DFT results

formula, space group, system, theory, computed largest eigenvalue gap in the neighborhood of the Fermi level [eV], computed ε(lowest unoccupied) − ε(highest occupied) [eV], total magnetization of the cell [μ_B], maximum local spin moment [μ_B]
Cr₂TiO₄, C2/c, "vanadium on the Ti site, substitution level 1/4", PBE0, 3.413, 3.413, 1, 3.166